Simulation summary

We ran r²SCAN on ordered Cs0.5K0.5SnP (space group P3m1) (1/1 SL) and found that its mh* (harmonic average over directions) is 0.472 m_e.
When YRhAs (space group I4_1md) is calculated with r²SCAN, the average volume per atom is 19.9 A^3/atom.
We ran LDA on Zn2GeSe4 (space group I-42m) and found that its density ρ is 5.408 g/cc, its avg. NN distance rNN is 2.381 angstrom, its length of lattice vector a is 5.521 angstrom, its c lattice constant is 10.46 angstrom and its avg. distance from Se to its 3 NNs is 2.398 angstrom.
We ran r2SCAN+D3(BJ) on ordered SbTa0.5Nb0.5C2 (space group P3m1) (2/2 SL) and found that its formation enthalpy is 0.60 eV atom⁻¹.
When ordered LiTa0.5Nb0.5O3 (space group R3) (2/2 SL) is calculated with HSE06@PBE, the calculated bandgap energy is 5.51 eV.
We ran GGA-PBEsol on B2 CrFe (1/1 SL) and found that its density ρ is 8.277 g/cc, its avg. NN distance rNN is 2.413 angstrom, its length of lattice vector a is 2.787 angstrom, its avg. distance from Cr to its 8 NNs is 2.413 angstrom and its avg. distance from Fe to its 8 NNs is 2.413 angstrom.
We ran SevenNet-0 (machine-learned potential) on ordered Ba0.5Sr0.5O2 (space group C2/m) (2/2 SL) and found that its G_VRH is 11.23 GPa, its Young's modulus E in the Hill approximation is 31.30 GPa, its VRH Poisson's ratio is 0.394, its longitudinal acoustic velocity (polycrystalline average) is 4.000 km s⁻¹, its polycrystalline shear wave velocity is 1.676 km s⁻¹ and its Debye temperature from elastic constants is 207.9 K.
When Ir2Ni2GeSi3 (space group Pm) is calculated with PET-OMat-S (machine-learned potential), the G_VRH is 79.12 GPa, the Young's modulus E in the Hill approximation is 206.8 GPa and the ω_max(Γ) of the simulation cell is 410.9 cm-1.
We ran rev-vdW-DF2 on a two-dimensional (2D) nanosheet of WTe2 and found that its calculated bandgap energy is 1.11 eV.
We ran PBEsol+D3 on a sheet of InGaTe2 (two layers, turned 180°, Te over Te) (remark: doubtful) and found that its ionisation energy is 5.17 eV.
We ran SevenNet-0 (machine-learned potential) on SnPbGeSi (space group Pmm2) (1/1 SL) and found that its formation enthalpy is 0.27 eV atom⁻¹.
When ordered Ta0.5Nb0.5As0.5P0.5 (space group Imm2) is calculated with r²SCAN (remark: doubtful: it includes the strain energy of another functional's geometry), the formation enthalpy is -0.88 eV atom⁻¹.
We ran r2SCAN+rVV10 on HfZrN (space group Cmmm) (1/1 SL) and found that its mean density of states in a window of roughly ±0.4 eV centred on EF is 0.407 states/eV per atom.
When a two-dimensional (2D) nanosheet of CrPCl is calculated with rev-vdW-DF2, the formation enthalpy is -0.31 eV atom⁻¹.
We ran LDA on PdPtTe2Se2 (space group P3m1) (1 + 1 superlattice) (remark: doubtful: it includes the strain energy of another functional's geometry) and found that its formation enthalpy is -0.39 eV atom⁻¹.
We ran PET-OMat-S (machine-learned potential) on MnFe2Co (space group P-6m2) and found that its formation enthalpy is 0.04 eV atom⁻¹.